Calculated properties

At the HISS level, Ca on Ga's site next to a vacancy of Ga in wurtzite GaN (P63mc) (net spin 2 μB at charge -2 and 1 μB at charge -3) (remark: one charge is never the lowest (negative U); the pair isn't bound at some charges; such values missed their lab check) shows an emission bandwidth at 0 K for electron capture by a center of charge -2 of 0.45 eV and an emission FWHM at 0 K for hole capture in charge state -3 of 0.43 eV. At the LAK on r2SCAN geometries level, a Zn atom (neighbours O at 1.96, 1.98 and 2.03 Å; H at 1.73 Å; nearest metal Ga at 2.75 Å; 1.73 Å from the defect) at interstitial H (charge -1; as H on metal; nearest metals Zn at 1.7 Å, In at 2.0 Å, In at 2.8 Å, Zn at 3.1 Å and Ga at 3.4 Å) in amorphous In-Ga-Zn oxide (In:Ga:Zn = 1:1:2) (remark: such values missed their lab check; a learned potential made the glass; usually not the lowest form at this charge) shows an electric quadrupole interaction constant C_Q(⁶⁷Zn) of -13.0 MHz and a η (EFG) of 0.52. According to r2SCAN+rVV10, wurtzite AlN co-doped with In (8.33% of cation sites) and Gd (8.33% of cation sites) (stress-free, one quasi-random Al40In4Gd4N48 cell) (remark: this method missed its lab check) has an ε∞ (E ⊥ c) of 4.74 and an ε_∞,∥ of 4.88. At the harmonic transition-state theory on r2SCAN+rVV10//rev-vdW-DF2 level, the reaction RhCp(CO)2* → Rh(CO)2* + (Cp)* on Rh(211) precovered with 1.7 (Cp) per nm² (1.78 nm² cell) (remark: the same calculation in rev-vdW-DF2 missed its lab check on clean surfaces' barriers; the layer rearranges into a higher form than its reference, and a lower one may exist; an adsorbate's ring lies on the surface, and has nearly left its metal; the search may have missed a lower arrangement of the layer; the slab's lower magnetic state isn't used; may be too fast, as any rise to the separated fragments isn't counted) shows a log10 k_f(200 °C) in s⁻¹ of 8.3, a log10 k_f(300 °C) in s⁻¹ of 9.3 and a log10 k_f(400 °C) in s⁻¹ of 9.9. According to ωB97M-V//ωB97X-D3(BJ), the gas-phase dissociative ionization e⁻ + NbCl5(NMe3) → NbCl4(NMe3)⁺ + Cl + 2 e⁻ (remark: not checked against measurements) has a minimum energy thermochemically required for the reaction at 0 K of 9.91 eV. According to r2SCAN molecular dynamics, the recoil ejection of F from the surface of fluorinated rutile SnO2(110), with 4.7 terminal F and 4.7 bridging F per nm² (kick along the outward normal to the F atom, which has 1 F-Sn bond to the surface and is outermost, 1.29 nm² cell at 0 K, one trajectory after a recoil of 4.687 eV) has a ΔE_pot at 8.31 fs of 1.53 eV, a ΔE_pot at 19.38 fs of 3.11 eV, a ΔE_pot at 35.59 fs of 3.84 eV and a ΔE_pot at 56.59 fs of 4.10 eV. At the HISS level, a regular Si-Si bond near the interface of SiO2 on Si(001) (model 2) (1.9 Å into the Si from interface 1, total charge 0, reaction: Si-Si + HF → Si-F + H-Si) (remark: one path at one site in one model; an end point may not be fully relaxed; not checked against measurements) shows a saddle-point energy relative to the neutral site and HF at infinite separation of 1.81 eV and a relative energy of the final state (zero: separated neutral site and HF gas molecule) of -0.94 eV. According to transition-state theory on ωB97M-V//r2SCAN+rVV10 with a CCSD(T) cluster correction, the ligand transfer O* + SOF2 → O-SOF* + F*, which hands F to a top Si atom (originally bonded to 4 O) on amorphous SiO2 containing 1.4 free OH per nm² (1.45 nm² cell) (remark: not checked against measurements; one patch of a glass that a learned potential made; the site is in a strained three-membered ring; the surface is metastable, as it has a lower form) has a log10 r (r in s⁻¹ per free site) from the gas phase at 1 Torr, 150 °C of -13.3, a log10 r (r in s⁻¹ per free site) from the gas phase at 1 Torr, 250 °C of -10.6, a log10 r (r in s⁻¹ per free site) from the gas phase at 1 Torr, 350 °C of -8.8, a common logarithm of the elementary-step rate constant in s⁻¹ at 150 °C, referenced to the adsorbed state of -6.9, a common logarithm of the elementary-step rate constant in s⁻¹ at 250 °C, referenced to the adsorbed state of -3.3 and a common logarithm of the elementary-step rate constant in s⁻¹ at 350 °C, referenced to the adsorbed state of -0.9. At the ωB97M-V/C-PCM//B3LYP-D4 level, the aqueous cleavage of the Si-O bond of SiF3-OSiH3 (a cluster model of SiO2) by F⁻ (6 further explicit waters, etchant at 1 mol/L, associative path) (remark: this method missed its lab check; the change with temperature is unreliable) shows a log₁₀(k_TST/s⁻¹) per bond (80 °C, [etchant] = 1 M) of 7.4. According to DD-PBE0 on HSE06 geometries, the tungsten-aluminum pair (WHf–AlHf) in hafnium zirconium oxide (HfZrO4) (Pc) (polar orthorhombic phase, Hf and Zr in alternate (001) planes, charge 0, spin 1/2, about C1 symmetry, nucleus: O with 1 W at 1.94 Å, 1 Zr at 2.21 Å and 1 Hf at 2.24 Å, 1.94 Å from the atom with the most spin) has an isotropic part of the ¹⁷O hyperfine tensor of 0.16 MHz, an anisotropic ¹⁷O hyperfine coupling constant b (A∥ = a + 2b) of -9.27 MHz, a ¹⁷O quadrupole coupling constant of 3.77 MHz and an integrated spin magnetization in the atom's Voronoi volume of 0.063 electrons. At the r²SCAN level, Cd on Al's site in V2AlC (P63/mmc) (remark: not checked against measurements) shows a defect formation energy of dissolved Cd, chemical potentials fixed by bulk Cd and bulk Al of 1.30 eV. According to harmonic transition-state theory on rev-vdW-DF2, SiBr2N(CH3)2* → N(CH3)2* + SiBr2* on the Mo/Si-terminated tetragonal MoSi2(110) surface (remark: this method missed its lab check on barriers) has a log10 k_f(200 °C) in s⁻¹ of 3.0, a log10 k_f(300 °C) in s⁻¹ of 4.8, a log10 k_f(400 °C) in s⁻¹ of 6.0 and a log₁₀(k_−1/s⁻¹), reverse step, per site with θ = 1 for each reacting adsorbate, T = 300 °C of 2.4. According to r2SCAN ΔSCF on r2SCAN+rVV10 geometries, an F atom (bonded to Si; F-Si 1.58 Å) of intact adsorbed SiF4 on bare monoclinic-phase ZrO2 (-111) substrate (coverage 0.75 per nm²) (remark: not checked against measurements; at best metastable, as a reacted form is lower) has a F 1s binding energy minus that of F bonded to Si in gaseous SiF4 of -3.16 eV, an initial-state contribution to the fluorine 1s chemical shift from fluorine bonded to silicon in SiF4 vapour of -1.79 eV and a screening contribution to the F 1s binding energy shift with respect to F bound to Si in gaseous SiF4 of -1.37 eV. According to r2SCAN+rVV10//rev-vdW-DF2, the surface step CHCHCHC* → C2H2* + CHC* on silicon/titanium-terminated C54-TiSi2(131), cell axes a < b < c (remark: not checked against measurements) has a reaction energy with each species adsorbed separately of 0.51 eV. According to HSE, the silicon-niobium pair (SiHf–NbHf) in baddeleyite-type HfO2 (charge -1, spin 1, about C1 symmetry, nucleus: O with 3 Hf at 2.11 to 2.24 Å and 1 Nb at 2.22 Å, 2.22 Å from the atom with the most spin) has an isotropic part of the ¹⁷O hyperfine tensor of 0.61 MHz, an anisotropic ¹⁷O hyperfine coupling constant b (A∥ = a + 2b) of 1.71 MHz, a ¹⁷O quadrupole coupling constant of -0.85 MHz, a quadrupole asymmetry parameter of 0.41, an integrated spin magnetization in the atom's Voronoi volume of 0.066 electrons and a p-orbital spin population in the atom's PAW sphere of 0.014 electrons. At the RPBE//rev-vdW-DF2 level, the reaction Si2H6* → 2 SiH3* on Si-terminated IrSi(011) (axes b < a < c) precovered with 4.4 PF3 per nm² (1.57 nm² cell) (remark: not checked against measurements; an adsorbed state may be short-lived) shows a reaction energy with each species adsorbed separately of 0.42 eV. At the harmonic transition-state theory on r2SCAN+rVV10//rev-vdW-DF2 level, Si2H6* dissociation to SiH3SiH2* + H* on the Ru/Si termination of CsCl-type RuSi(110), Si-precovered at 14.4 nm⁻² (0.97 nm² cell) (remark: the same calculation in rev-vdW-DF2 missed its lab check on clean surfaces' barriers; the surface itself rearranges) shows a log₁₀(k_−1/s⁻¹), reverse step, per site with θ = 1 for each reacting adsorbate, T = 300 °C of 3.8. At the ωB97X-D3(BJ) level, gas-phase ligand exchange between SnH3Cl and AlH3 to form SnH4 and AlH2Cl shows a r_Al–Cl (new bond in product 2) of 2.10 Å, a Mayer bond index for the Al-Cl bond formed in the second product of 1.18 and a Hirshfeld charge on Al in the second product of 0.52 e. At the HSE06 on r2SCAN geometries level, an In atom (neighbours O at 2.05, 2.06, 2.08, 2.21 and 2.35 Å; nearest metal In at 3.01 Å; 2.61 Å from the defect) at interstitial H (charge +1; as a hydroxyl; nearest metals In at 2.6 Å, In at 2.6 Å, In at 3.0 Å, In at 3.4 Å and In at 3.4 Å) in amorphous InGaO_x (In/Ga = 1/1) (remark: such values missed their lab check, which had only other elements; a learned potential made the glass) shows a ¹¹⁵In quadrupole coupling C_Q (eQV_zz/h) of 320 MHz and a η (EFG) of 0.61. At the transition-state theory with Eckart tunneling on PW6B95-D3(BJ)//ωB97X-D3(BJ) level, gas-phase ligand exchange between VCl4 and SiH2I2 to form VCl3I and SiH2ClI (remark: not checked against measurements) shows a log10(k_∞/cm³ molecule⁻¹ s⁻¹) at 100 °C of -26.4, a log10(k_∞/cm³ molecule⁻¹ s⁻¹) at 200 °C of -24.0, a log10(k_∞/cm³ molecule⁻¹ s⁻¹) at 300 °C of -22.3 and a log10(k_∞/cm³ molecule⁻¹ s⁻¹) at 400 °C of -21.2. According to transition-state theory with Eckart tunneling on PW6B95-D3(BJ)//ωB97X-D3(BJ), the protolytic elimination of HI from Ti(NH2)I3 + NH3 to form Ti(NH2)2I2 in the gas phase (remark: the same calculation in ωB97M-V missed its lab check on rates) has a log10(k_∞/cm³ molecule⁻¹ s⁻¹) at 100 °C of -22.1, a log10(k_∞/cm³ molecule⁻¹ s⁻¹) at 200 °C of -20.3, a log10(k_∞/cm³ molecule⁻¹ s⁻¹) at 300 °C of -19.1 and a log10(k_∞/cm³ molecule⁻¹ s⁻¹) at 400 °C of -18.2. According to transition-state theory with Eckart tunneling on PW6B95-D3(BJ)//ωB97X-D3(BJ), the protolytic elimination of CH4 from Sn(CH3O)2(CH3)2 + CH3OH to form Sn(CH3O)3(CH3) in the gas phase (remark: the same calculation in ωB97M-V missed its lab check on rates) has a log10(k_∞/cm³ molecule⁻¹ s⁻¹) at 100 °C of -31.7, a log10(k_∞/cm³ molecule⁻¹ s⁻¹) at 200 °C of -28.2, a log10(k_∞/cm³ molecule⁻¹ s⁻¹) at 300 °C of -25.8 and a log10(k_∞/cm³ molecule⁻¹ s⁻¹) at 400 °C of -24.1. At the rev-vdW-DF2 level, atomic Cl adsorbed on Al-terminated D023-ZrAl3(110) (remark: this method missed its lab check on binding energies) shows a Gibbs adsorption energy within the harmonic approximation at 200 °C and 10 Pa of -3.12 eV, a Gibbs adsorption energy within the harmonic approximation at 300 °C and 10 Pa of -2.91 eV and a Gibbs adsorption energy within the harmonic approximation at 400 °C and 10 Pa of -2.71 eV. According to PBEsol ΔSCF on r2SCAN+rVV10 geometries, a C atom (in C2H5Al; bonded to 3 H and C) of reacted AlEt3 (split into C2H5Al (on Pt) and 2 × C2H5 (on Pt)) on Pt(111) (clean surface) (coverage 0.94 per nm²) (remark: not checked against measurements; other products may be lower; a charge-transfer final state, so the main line may lie higher) has a core-level C 1s binding-energy shift (relative to C bonded to 3 H and C in gaseous AlEt3, after adding the adsorbate-free surface's work function) of -0.19 eV. At the HSE06 on r2SCAN geometries level, Te-substituted GaAlAs2 (P-4m2, 6.25% of the As sublattice, dopant concentration 1.4×10²¹ cm⁻³) (ordered alloy, periodic array of neutral dopants, at the undoped r2SCAN lattice, no spin-orbit coupling) (remark: not checked against measurements) shows a ΔE_VBM (doped minus undoped, host cores aligned) of -0.089 eV, a band-unfolding weight of the VBM state of 99 %, a VBM weight on Te of 6.0 %, a dopant-induced CB edge shift (host-core reference) of -0.068 eV, a retained spectral weight at the conduction band minimum (CBM) of 99 % and an atom-projected weight of Te at the conduction band edge E_C of 3.1 %. At the rev-vdW-DF2 level, atomic N on Ir (111) pre-dosed with Me-amd at 2.5 nm⁻² (1.61 nm² cell, Me-amd: N,N'-dimethylacetamidinate) (remark: this method missed its lab check on clean surfaces; the clean surface's cell may differ in width) shows a ΔΔE_ads vs. clean surface (positive = weaker binding) of -0.01 eV. According to r2SCAN with HSE06 band edges, Ba on Mg's site in MgZnO2 (Pmc21) (an ordered alloy) has a most positive stable charge state of 1 e and a lower end of the stable charge-state range of 0.00 e. At the r2SCAN+rVV10//rev-vdW-DF2 level, the reaction Ni(CO)4* → Ni(CO)3* + CO* on Si-terminated NiSi2(111) precovered with 5.2 CH3 per nm² (1.15 nm² cell) (remark: the same calculation in rev-vdW-DF2 missed its lab check on clean surfaces' barriers; it binds differently on the clean surface) shows a change in apparent activation energy relative to the clean surface, both measured from the gas phase of -0.05 eV. At the HISS level, a complex of an interstitial hydrogen atom and vanadium on the silicon site in 4H-SiC (on the quasi-cubic site of Si, net spin 0 μB at charge +2 and 1 μB at charge +1) (remark: such values missed their lab check) shows a vertical PL energy, conduction band electron captured by the defect at q = +2 of 2.59 eV, an E_abs for electron photoemission to the conduction band from q = +1 (vertical) of 3.63 eV, a photon energy of vertical emission on hole capture at charge +1, if radiative of 0.05 eV and a vertical valence-band-to-defect transition energy, initial charge +2 of 1.10 eV. According to r²SCAN, Ag on Ga's site in CuAu-I ordered InGaAs2 (P-4m2) (net spin 1 μB at charge -1 and 0 μB at charge -2) (remark: one charge would lose its carrier to a band) has a mass-weighted lattice relaxation ΔQ between the -1 and -2 charge states of 2.04 amu^½ Å and a largest shift in atomic position between the relaxed -1 and -2 charge states of 0.07 Å. According to r2SCAN+rVV10, non-polar orthorhombic (Pbcn) Hf0.5Zr0.5O2 with Ti on 12.5% of the cation sites (clamped to the polar phase's (001) plane at 0% biaxial strain, in its own lowest orientation, one quasi-random Hf14Zr14Ti4O64 cell) (remark: not checked against measurements) has an energy difference from the polar Pca2_1 film, E − E_film(Pca2_1) of 63.7 meV per formula unit. At the PBEsol on HSE06 geometries level, bromine on the oxygen site (BrO) in monoclinic Ga2O3 (charge +2, spin 1/2, on the O site with 3 Ga at a mean 1.91 Å, about C1 symmetry, nucleus: Ga with 6 O at 1.92 to 2.16 Å, 2.16 Å from the atom with the most spin) (remark: this charge is never the stable one; the isotropic part lacks core polarization) shows a gallium-69 contact hyperfine constant of -29.0 MHz and a ⁶⁹Ga anisotropic hyperfine parameter b (A∥ = a + 2b) of 1.55 MHz.